| Crystal | Space group | Functional | Result |
|---|---|---|---|
| NiSiTi | P-62m | DFT-PBEsol | single-crystal elastic constant C33 298.2 GPa; single-crystal elastic constant C44 138.1 GPa; Poisson's ratio (Voigt–Reuss–Hill average) 0.263; longitudinal sound velocity v$_l$ (polycrystalline) 7.514 km s⁻¹; isotropic aggregate V$_S$ 4.262 km s⁻¹; θ$_D$ from elastic constants 603.3 K |
| AuInNi$_2$Sb | P3m1 | DFT-PBEsol | single-crystal elastic constant C33 205.8 GPa; single-crystal elastic constant C44 46.22 GPa; Poisson's ratio (Voigt–Reuss–Hill average) 0.346; longitudinal sound velocity v$_l$ (polycrystalline) 4.181 km s⁻¹; isotropic aggregate V$_S$ 2.027 km s⁻¹; θ$_D$ from elastic constants 265.3 K |
| Al$_3$Au$_2$Hf$_3$Ir | P-62m | DFT-PBEsol | single-crystal elastic constant C33 237.5 GPa; single-crystal elastic constant C44 102.8 GPa; Poisson's ratio (Voigt–Reuss–Hill average) 0.300; longitudinal sound velocity v$_l$ (polycrystalline) 4.544 km s⁻¹; isotropic aggregate V$_S$ 2.430 km s⁻¹; θ$_D$ from elastic constants 311.1 K |
| Co$_2$Nb$_2$Rh | P4/mbm | DFT-PBEsol | single-crystal elastic constant C33 338.1 GPa; single-crystal elastic constant C44 109.3 GPa; Poisson's ratio (Voigt–Reuss–Hill average) 0.323; longitudinal sound velocity v$_l$ (polycrystalline) 6.161 km s⁻¹; isotropic aggregate V$_S$ 3.151 km s⁻¹; θ$_D$ from elastic constants 439.8 K |
| LaAuSi | P63/mmc | DFT-HSE06 | single-crystal elastic constant C33 111.7 GPa; single-crystal elastic constant C44 45.61 GPa; Poisson's ratio (Voigt–Reuss–Hill average) 0.278 |
| B$_2$CoIrSr | I-4m2 | DFT-PBEsol | single-crystal elastic constant C33 140.6 GPa; single-crystal elastic constant C44 43.37 GPa; Poisson's ratio (Voigt–Reuss–Hill average) 0.225; longitudinal sound velocity v$_l$ (polycrystalline) 4.942 km s⁻¹; isotropic aggregate V$_S$ 2.943 km s⁻¹; θ$_D$ from elastic constants 395.9 K |
| Co$_3$Ga$_2$Zn | P4/mmm | DFT-r2SCAN | single-crystal elastic constant C33 286.3 GPa; single-crystal elastic constant C44 134.3 GPa; Poisson's ratio (Voigt–Reuss–Hill average) 0.276; longitudinal sound velocity v$_l$ (polycrystalline) 6.012 km s⁻¹; isotropic aggregate V$_S$ 3.342 km s⁻¹; θ$_D$ from elastic constants 491.7 K |
| B$_4$YZr | P6/mmm | DFT-PBEsol | single-crystal elastic constant C33 393.4 GPa; single-crystal elastic constant C44 213.1 GPa; Poisson's ratio (Voigt–Reuss–Hill average) 0.133; longitudinal sound velocity v$_l$ (polycrystalline) 9.170 km s⁻¹; isotropic aggregate V$_S$ 5.966 km s⁻¹; θ$_D$ from elastic constants 878.9 K |